Simulation summary

HSE run on F interstitial in a TiN(001)/amorphous HfO2/TiN(001) stack containing 5.2 additional O per nm², interface 1, 2.3 Å on the electrode side, density per area 8.6×10¹³ cm⁻² (remark: one site in one model; the defect moves or rebonds away from this site; only metastable here; includes a wider rearrangement of the stack; another form of the defect shifts it differently; only its sign was checked against measurements) finished: electron barrier shift (positive for an increase in effective work function) = -0.22 eV
HSE run on Al_Zr in the TiN(001)–m-ZrO2(010)–TiN(001) capacitor stack, at interface 1, 2.4 Å away from the last atomic plane of the electrode, bonded to 1×N and 6×O, 9.2×10¹³ cm⁻² (remark: one site in one model; only its sign was checked against measurements) finished: electron barrier shift (positive for an increase in effective work function) = 0.15 eV